[PBEsol+D3] (100) monoclinic Al6AsSb5 surface in C2, 6.4 Å film: ionization energy = 5.06 eV